Relaxed structures from a DFT study of a free-standing (100) film of 6 cation layers cut from cubic (fluorite, Fm-3m) CeO2; in-plane lattice relaxed, with areas as cut, bare

They can include metastable forms, forms that only their symmetry keeps from distorting, and reference structures, such as a clean host or a free molecule. Many lattices were held, and may come from another functional. Learned potentials proposed many of the starting structures, and made any amorphous part.

A film (12 Ce and 24 O atoms), relaxed in r2SCAN+rVV10 with the lattice free:
36
Lattice="5.4251 -0.1923 0 -0.1923 5.4251 0 0 0 29.8" pbc="T T F"
O 1.307 1.307 7.018
O 3.924 3.923 7.018
Ce 2.615 2.615 8.096
Ce 5.232 5.231 8.096
O 4.02 1.211 9.209
O 1.211 4.019 9.209
O 1.307 1.307 9.65
O 3.923 3.923 9.65
Ce 5.328 2.519 10.795
Ce 2.519 5.328 10.795
O 4.02 1.211 12.073
O 1.211 4.02 12.073
O 1.307 1.307 12.27
O 3.924 3.923 12.27
Ce 2.615 2.615 13.548
Ce 5.232 5.232 13.548
O 4.02 1.211 14.809
O 1.211 4.02 14.809
O 1.307 1.307 14.991
O 3.923 3.923 14.991
Ce 5.328 2.519 16.252
Ce 2.519 5.328 16.252
O 4.02 1.211 17.53
O 1.211 4.02 17.53
O 1.307 1.307 17.727
O 3.924 3.923 17.727
Ce 2.615 2.615 19.005
Ce 5.232 5.232 19.005
O 4.02 1.211 20.15
O 1.211 4.02 20.15
O 1.307 1.307 20.591
O 3.924 3.924 20.591
Ce 5.328 2.519 21.704
Ce 2.519 5.328 21.704
O 4.02 1.211 22.782
O 1.211 4.02 22.782
